Simulation summary

TiCr3Te8 (R-3m) by r2SCAN+rVV10 => a 7.529 Å, cell parameter along the c axis 19.87 Å, mass density 6.256 g/cc, mean NN distance 2.714 Å, mean interlayer d-spacing 6.622 Å
Pd2Cu2Sn (C2/m) by r²SCAN => a 8.077 Å, unit-cell edge length b 4.016 Å, cell parameter along the c axis 5.798 Å
ordered K0.5Na0.5C (Pnma, #62), Cs substituting for K (CsK), 1 out of 8 by r²SCAN => a 7.494 Å, unit-cell edge length b 5.487 Å, cell parameter along the c axis 7.635 Å, mean dopant-site bond length (CN = 12) 3.360 Å, relative change in volume per atom 2.651 %
KNa2VO4 (I-42m) by r²SCAN => a 5.739 Å, cell parameter along the c axis 7.247 Å
AgZn2GaSe4 (I-42m), P substituting for Se, 1 in 16 by r²SCAN => a 5.785 Å, cell parameter along the c axis 11.26 Å, mean dopant-site bond length (CN = 4) 2.349 Å, relative change in volume per atom -0.905 %
CoFe2Ge (F-43m, #216), Be substituting for Co (BeCo), 1 out of 8 by r²SCAN => a 5.692 Å, mean dopant-site bond length (CN = 8) 2.488 Å, relative change in volume per atom 0.146 %
AgCoRu6 (P4/mmm, #123), Ni substituting for Co (NiCo), 1 out of 4 by r²SCAN => a 3.777 Å, cell parameter along the c axis 7.580 Å, mean dopant-site bond length (CN = 12) 2.637 Å, relative change in volume per atom 0.151 %
Au2Pd3Pt (P4/mmm, #123) by r²SCAN => a 2.813 Å, cell parameter along the c axis 11.98 Å
KClF2 (R-3m, #166) by r²SCAN => a 4.338 Å, cell parameter along the c axis 16.83 Å
TlScGeBr6 (P312, #149) by r²SCAN => a 7.086 Å, cell parameter along the c axis 7.158 Å
MoHfN (P4/nmm, #129), C substituting for N (CN), 1 out of 8 by r²SCAN => a 3.197 Å, cell parameter along the c axis 7.768 Å, mean dopant-site bond length (CN = 6) 2.243 Å, relative change in volume per atom 0.720 %
dipotassium diselenide (P-62m, #189) by r²SCAN => a 8.916 Å, cell parameter along the c axis 6.054 Å
V3SrO7 (Pmmn, #59), Bi substituting for vanadium (Bi_V) (9-fold site), 1 out of 12 by r²SCAN => a 5.268 Å, unit-cell edge length b 10.62 Å, cell parameter along the c axis 5.514 Å, mean distance between the dopant and the closest atom 2.059 Å, relative change in volume per atom 3.122 %
CuAlTe2 (I-42d), Ag substituting for Al, 6.25% Ag by r²SCAN => a 6.044 Å, cell parameter along the c axis 12.02 Å, mean dopant-site bond length (CN = 4) 2.730 Å, relative change in volume per atom 0.173 %
kesterite Cu2ZnGeS4 (I-4), P substituting for Ge, 1 in 5 by r²SCAN => a 5.309 Å, cell parameter along the c axis 10.52 Å, mean dopant-site bond length (CN = 4) 2.256 Å, relative change in volume per atom 0.021 %
α-Sn (Fd-3m), Fe substituting for Sn, 6.25% Fe by r²SCAN => a 6.501 Å, mean dopant-site bond length (CN = 4) 2.663 Å, relative change in volume per atom -2.941 %
Ag2Mg6Sr (P4/mmm, #123) by r²SCAN (remark: doubtful: the k-mesh, or the interpolation on it, may be too coarse) => a 4.464 Å, cell parameter along the c axis 10.74 Å
CoNi2Cu3Al6 (Cmmm), Fe substituting for Ni, 1 in 4 by GGA-PBEsol => a 5.898 Å, unit-cell edge length b 17.27 Å, cell parameter along the c axis 2.867 Å, mean dopant-site bond length (CN = 8) 2.476 Å, relative change in volume per atom -0.134 %
GaAl5PAs5 (Pmm2), Ge substituting for P, 1 in 4 by r²SCAN => a 4.003 Å, unit-cell edge length b 3.984 Å, cell parameter along the c axis 17.00 Å, mean dopant-site bond length (CN = 4) 2.454 Å, relative change in volume per atom 0.656 %
Pt4V (C2/m, #12), W substituting for vanadium (W_V), 1 out of 6 by r²SCAN => a 8.766 Å, unit-cell edge length b 3.864 Å, cell parameter along the c axis 6.199 Å, mean dopant-site bond length (CN = 12) 2.754 Å, relative change in volume per atom 0.552 %
Ni5PtGeSi5 (Pm, #6) by r²SCAN => a 5.649 Å, unit-cell edge length b 3.324 Å, cell parameter along the c axis 7.806 Å
InAu5 (P4/mmm, #123), Ga substituting for In (GaIn), 1 out of 4 by r²SCAN => a 3.621 Å, cell parameter along the c axis 8.400 Å, mean dopant-site bond length (CN = 10) 2.861 Å, relative change in volume per atom -0.599 %
CuAg (R-3m, #166) by r²SCAN => a 2.773 Å, cell parameter along the c axis 13.15 Å
AgSbTe2 (Fd-3m) by r²SCAN => a 12.19 Å, mass density 7.106 g/cc, mean NN distance 3.028 Å, minimum distance between any two atoms 3.008 Å; vs lab value: AgSbTe2 (Fm-3m): density = 7.12 g/cm³ (X-ray density)
1T-HfTe2 (P-3m1), Cd substituting for Hf, 1 in 9 by r2SCAN+D3(BJ) => a 3.986 Å, cell parameter along the c axis 6.694 Å, mean dopant-site bond length (CN = 6) 2.982 Å, relative change in volume per atom -0.363 %
ordered Hf2In0.5Ga0.5N (P-6m2, #187), B substituting for N (BN), 1 out of 8 by r²SCAN => a 3.243 Å, cell parameter along the c axis 14.30 Å, mean dopant-site bond length (CN = 6) 2.280 Å, relative change in volume per atom 1.394 %
ordered GeZr0.5Ti0.5O3 (R3m, #160), Li substituting for Ge (LiGe) (site 2 of 2), 1 out of 6 by HSE => a 5.615 Å, cell parameter along the c axis 14.54 Å, mean dopant-site bond length (CN = 3) 1.993 Å, relative change in volume per atom 0.216 %
Ir8Pt (C2/m) by r²SCAN => a 9.046 Å, unit-cell edge length b 8.184 Å, cell parameter along the c axis 3.846 Å, mass density 22.33 g/cc, mean NN distance 2.687 Å, average distance from Pt to its 12 nearest neighbors 2.750 Å
RuBi2CaO6 (R3, #146), Cd substituting for Bi (CdBi) (site 1 of 2), 1 out of 6 by r²SCAN => a 5.758 Å, cell parameter along the c axis 14.39 Å, mean dopant-site bond length (CN = 6) 2.402 Å, relative change in volume per atom -1.828 %
Rh6Fe2B (Fm-3m, #225), C substituting for B (CB), 1 out of 4 by GGA-PBEsol => a 7.726 Å, mean dopant-site bond length (CN = 6) 1.977 Å, relative change in volume per atom -0.178 %
Ni2ZrSi2 (I4/mmm, #139), Ir substituting for Si (IrSi), 1 out of 10 by r²SCAN => a 3.744 Å, cell parameter along the c axis 9.830 Å, mean dopant-site bond length (CN = 5) 2.433 Å, relative change in volume per atom 1.623 %
hexagonal GST147, Sc substituting for Sb (ScSb) (site 1 of 2), 1 out of 12 by r2SCAN+rVV10 => a 4.265 Å, cell parameter along the c axis 24.02 Å, mean dopant-site bond length (CN = 6) 2.966 Å, relative change in volume per atom 0.254 %